DFT results

PBEsol predicts that a Re substitutional on W (site 1 of 3) in W3Rh5 (Amm2, no. 38) (site fraction 1/12) has a DOS within ~0.4 eV of EF of 0.750 states/eV per atom. PBEsol gives HfTi3C3N (R3m, no. 160) a DOS within ~0.4 eV of EF of 0.198 states/eV per atom. r2SCAN predicts that a Ge substitutional on Al (next to 8 Al and 4 Ta) in TiTaNiAl5 (P4/mmm, no. 123) (site fraction 1/20) has a DOS within ~0.4 eV of EF of 0.575 states/eV per atom, an electron spin polarization in an energy window around EF of 4.31 %, a net magnetic moment of the simulation cell (spin only) of 5.979 Bohr magnetons and a largest single-site spin moment (m_max) of 0.620 Bohr magnetons. HSE06 predicts that a neutral La-site vacancy (site 1 of 2) in La8Ge5As (I-4, no. 82) (28-atom simulation cell) has a DOS within ~0.4 eV of EF of 0.396 states/eV per atom. r2SCAN+D3(BJ) predicts that TiTe2 (R-3m, no. 166) has a DOS within ~0.4 eV of EF of 0.457 states/eV per atom. TM predicts that PdNb2S2Se4 (C2/m, no. 12) has a DOS within ~0.4 eV of EF of 0.199 states/eV per atom. LDA gives Zr substituting for Ta (site 1 of 3) in Ta7Nb (I4/mmm) (14.3% Zr) a DOS within ~0.4 eV of EF of 1.431 states/eV per atom. PBEsol gives NbO (Pm-3m, no. 221) a DOS within ~0.4 eV of EF of 0.401 states/eV per atom.